Calculated properties

Q: What does r2SCAN meta-GGA give for a Zn atom (bonded to 4 O; 3.66 Å from the defect) at interstitial H (charge -1; as H on metal; nearest metals In at 1.9 Å, In at 2.3 Å, Ga at 3.2 Å, In at 3.2 Å and In at 3.3 Å) in low-density amorphous InGaZnO4 (5.53 g/cm³) (remark: not checked against measurements; a learned potential made the glass; usually not the lowest form at this charge; without the cell's charged background, about 0.2 eV higher per unit of positive charge; with the core hole its sign may differ)?
A: The initial-state zinc 1s core-electron binding energy minus its mean value in the film without defects is -0.47 eV and the initial-state Zn 1s core-level shift (CLS) from the same atom's binding energy in the pristine structure is -0.13 eV.